DFT results

Zr2CuAsP [P3m1], at 2.5 GPa | AM05 | density of states N(E) averaged over approximately EF ± 0.2 eV 0.480 states/eV per atom
CuTa2Sb3 [P-4m2] | MACE-MPA-0 (machine-learned potential) | volume per atom 19.6 Å3/atom
K4NiPdS4 [C2/m], -1.2% biaxial strain in the (001) plane | DD-r2SCANH | calculated lowest direct band-gap energy E_dir 3.100 eV
MnNb4 [I4/m] | BEEF-vdW | density of states N(E) averaged over approximately EF ± 0.2 eV 0.918 states/eV per atom
Mn3NbTi2 [P4/mmm], uniaxially strained by -2.25% along [001] | r²SCAN | strain averaged over the two transverse directions 0.551 %
Au2CaPb2Sr [P-3m1] | TPSS | density of states N(E) averaged over approximately EF ± 0.2 eV 0.309 states/eV per atom
Cl3Si [R-3], -2.4% (0001) biaxial strain | HSE06+D3 | cell parameter a 6.260 Å | c-axis length 21.36 Å | ρ 1.848 g/cm³ | mean nearest-neighbour (NN) spacing 2.026 Å | minimum distance from Cl to its nearest neighbors 2.026 Å | longest Cl–neighbour distance in the first coordination sphere 2.026 Å
CdHg3S3Se [Amm2] | GGA-PBEsol | ΔHf -0.28 eV/atom
AgCo4Ir [P3m1] | MACE-MPA-0 (machine-learned potential) (remark: without LO-TO splitting) | highest Γ-point phonon frequency 231 cm⁻¹
PSiTe2Ti2 [P-4m2] | LAK (remark: doubtful: it includes the strain energy of another functional's geometry) | ΔHf -0.63 eV/atom
CoCuIrTi [P4_222] | r²SCAN | density of states N(E) averaged over approximately EF ± 0.4 eV 0.680 states/eV per atom | spin polarization near the Fermi level -39.73 % | largest on-site spin moment 1.639 μ_B
BAlN2 [Pca21], -1.5% biaxial strain in the (001) plane | TPSS | directionally averaged hole effective mass (harmonic mean) 0.659 m0 | total energy per atom referenced to zero strain 7.204 meV/atom | average of the two in-plane principal stresses (tension taken as positive) -9.698 GPa
Mo3Ta3W2 [Immm], uniaxially strained by +0.8% along [010] | r²SCAN | volume per atom 16.5 Å3/atom
C2SeTiZr4 [P-6m2] | r²SCAN | volume per atom 17.1 Å3/atom
CaFeOTe [P2_1/m], +1% (001) biaxial strain | r²SCAN | cell parameter a 4.131 Å | b-axis length 6.129 Å | c-axis length 6.904 Å | ρ 4.769 g/cm³ | mean nearest-neighbour (NN) spacing 2.309 Å | minimum distance from Ca to its nearest neighbors 2.337 Å
GaLi3 [Fm-3m] | LDA (remark: doubtful: it includes the strain energy of another functional's geometry) | ΔHf -0.23 eV/atom